Computed values

Q: What does r2SCAN+rVV10 give for tetrakis(dimethylamido)hafnium adsorbed on a full inhibitor layer of trimethoxy(propyl)silane (bound by Si(nPr)(OMe)3 + H* → SiC5H13O2* + CH4O; 1.8 per nm²) on TiN(111) + 1 ML O (next-layer N sites) + 1/3 ML H (on O) (1.62 nm² surface unit cell) (remark: not checked against measurements)?
A: The adsorption energy for molecular (undissociated) adsorption, negative if favorable is -0.99 eV.

Task: estimate the r2SCAN+rVV10 result for the reaction Hf-O + HCl → Hf-Cl + H-O of one molecule with one Hf-O bond in HfSiO$_4$ glass (at one 1.95 Å bond picked for a low product, with the attacked Hf bonded to 6 O, and the leaving O to 2 Hf at an angle of 107° to the bond, in the product) (remark: a learned potential made the glass; other bonds change too; the molecule splits at another bond first; the attacked bond doesn't fully break).
Answer: Hf(attacked)–O(leaving) distance 2.11 Å, distance of the molecule's chlorine atom from the attacked hafnium atom 2.54 Å, internuclear distance r from the transferred H to the Cl of the attacking molecule 3.90 Å and d(O_leaving–H_transferred) 0.97 Å

Q: What does r2SCAN+rVV10 give for an adsorbed manganese cluster of 6 atoms on clean GaN(10$\bar{1}$0) (lowest-energy structure found, unreacted with the surface) (remark: this method missed its lab check; a larger cell may hold a lower, longer shape; the flat form isn't level)?
A: The binding energy per atom relative to isolated adatoms (positive = bound) is 0.37 eV, the E$_{detach}$ (one atom to an isolated adatom) is 0.18 eV, the per-atom atomisation energy of the adsorbed cluster into gas-phase atoms, leaving the clean slab is 2.88 eV, the ΔE of fission into supported clusters of size 4 and 2 is 1.07 eV and the ΔE of fission into supported clusters of size 3 and 3 is 1.67 eV.

Q: What does RPBE on rescaled r2SCAN geometries give for a freestanding NW (wire axis ∥ [111], D = 0.96 nm) of IrAl (Pm$\bar{3}$m, #221) (Al$_{14}$Ir$_{14}$ per period, 28 atoms in total) (remark: this method missed its lab check on elements' work functions)?
A: The work function Φ is 4.73 eV.

Q: What does transition-state theory on optB88-vdW//r2SCAN+rVV10 give for the reaction O-H* + HfI4 → O-HfI3* + HI on amorphous Al2O3 with 7.2 OH per nm² (1.11 nm² cell, gas at 10 Pa) (remark: not checked against measurements; one patch of a glass that a learned potential made; other bonds change too; the slab has a lower form)?
A: The Arrhenius desorption energy E$_{des}$ of the gaseous product, T = 250 °C is 0.46 eV and the log10 of the first-order rate constant for desorption of the gaseous product in s⁻¹ at 250 °C is 10.7.

Q: What does r2SCAN+rVV10 give for magnesium- and silicon-codoped wurtzite GaN, with 12.5% and 12.5% of cation sites occupied, respectively (no applied stress, one SQS realization with cell contents Ga$_{36}$Mg$_6$Si$_6$N$_{48}$) (remark: not checked against measurements)?
A: The unit-cell dimension a is 3.168 Å and the c-axis lattice parameter is 5.141 Å.

Task: estimate the transition-state theory on RPBE//r2SCAN+rVV10 result for the reaction Cl* + H* → HCl(g) (recombinative desorption) with one atom from each of two neighbouring top atoms that aren't dimerised (SiH-Cl and SiH-H) on otherwise hydrogen-terminated Si(001) 2x1 surface (surface cell area 2.36 nm²) (remark: r2SCAN+rVV10 missed its lab check on barriers; a lower path may exist).
Answer: log10 of k in 1/s for the activated step at a temperature of 400 °C -1.6, log10 of k in 1/s for the activated step at a temperature of 600 °C 1.7, log10 of k in 1/s for the activated step at a temperature of 800 °C 3.8 and log10 of k in 1/s for the activated step at a temperature of 1000 °C 5.3

Task: estimate the r2SCAN+rVV10 result for bare m-HfO$_2$($\bar{1}$11) with adsorbed HCHO (intact molecule, surface coverage 0.76 nm^-2) (remark: a bond of the surface opens).
Answer: slab deformation energy 1.68 eV, energy cost of distorting the adsorbate from its free geometry to its adsorbed geometry 1.62 eV, interaction energy of the deformed adsorbate and surface -5.24 eV, nonlocal correlation contribution to the adsorption energy (dispersion) -0.19 eV, change in zero-point vibrational energy on adsorption 0.18 eV and maximum harmonic frequency of the adsorbate 3013 cm-1

Q: What does scalar-relativistic r2SCAN give for the V–Co pair (neutral atoms, isolated) (lowest-lying electronic state obtained)?
A: The energy of the highest occupied orbital at an internuclear distance of 0.5 Å is -4.53 eV, the energy of the highest occupied orbital at an internuclear distance of 0.6 Å is -3.98 eV, the energy of the highest occupied orbital at an internuclear distance of 0.7 Å is -4.02 eV, the energy of the highest occupied orbital at an internuclear distance of 0.8 Å is -4.15 eV, the energy of the highest occupied orbital at an internuclear distance of 0.9 Å is -3.16 eV and the energy of the highest occupied orbital at an internuclear distance of 1 Å is -3.33 eV.

Task: estimate the r2SCAN+rVV10 with HSE06 band edges result for substitutional hydrogen on the selenium site (HSe) in 2H-WSe$_2$ (under the most favourable growth conditions for the dopant, Δμ_H = -0.71 eV and Δμ_Se = -0.92 eV relative to the elemental phases) (remark: not checked against measurements).
Answer: energy of formation for net charge +1 with the electron chemical potential at the VBM 2.11 eV, energy of formation for net charge 0 with the electron chemical potential at the VBM 2.58 eV, energy of formation for net charge -1 with the electron chemical potential at the VBM 3.61 eV and ΔH$_f$ (E$_F$ = E$_{VBM}$ + E$_g$/2) 2.58 eV

Task: estimate the CCSD(T)//ωB97X-D3(BJ) result for the gas-phase dissociative electron attachment e⁻ + SnMeBr2 → SnMeBr⁻ + Br (remark: not checked against measurements).
Answer: thermodynamic threshold energy at 0 K 0.65 eV

Q: What does LAK on r2SCAN geometries give for a Ga atom (bonded to 5 O at 1.88 to 2.08 Å) in InGaZnO$_4$ (amorphous, quench rate = 3 K/ps) (pristine structure from quench run 1) (remark: such values missed their lab check; a learned potential made the glass)?
A: The ⁷¹Ga quadrupole coupling C_Q (eQV_zz/h) is -8.9 MHz.

Task: estimate the r2SCAN-D4//ωB97X-D3(BJ) result for F-atom loss on electron ionization of gaseous CF$_3$CH$_2$I (products: CH$_2$ICF$_2$⁺ + F + 2 e⁻) (parent molecule: 1,1,1-trifluoro-2-iodoethane).
Answer: thermodynamic threshold energy at 0 K 12.79 eV

Q: What does one-shot HSE06 on r2SCAN+rVV10 orbitals and geometries give for an isolated TiO$_2$(101) slab of 3 cation layers cleaved from bulk anatase (I41/amd) (without adsorbed species) (remark: this method missed its lab check; the k-mesh can miss a band edge)?
A: The mean bulk-based ionization potential (IP) of the top and bottom surfaces is 8.45 eV.

Q: What does HSE06 on r2SCAN geometries give for a Ga atom (bonded to 5 O; 3.89 Å from the defect) at an O vacancy (charge 0; the missing O was bonded to 3 Ga; nearest metals Ga at 1.2 Å, Ga at 1.9 Å, Ga at 2.5 Å, Ga at 3.3 Å and Ga at 3.4 Å) in amorphous Ga2O3 (remark: such values missed their lab check; a learned potential made the glass; includes a lasting rearrangement of the glass)?
A: The ⁷¹Ga quadrupole coupling C_Q (eQV_zz/h) is -9.6 MHz.

Q: What does HSE06 give for boron- and lutetium-codoped wurtzite AlN, with 8.33% and 8.33% of cation sites occupied, respectively (no applied stress, one SQS realization with cell contents Al$_{40}$B$_4$Lu$_4$N$_{48}$) (remark: this method missed its lab check)?
A: The theoretical VBM–CBM gap (counting any defect levels) is 4.90 eV.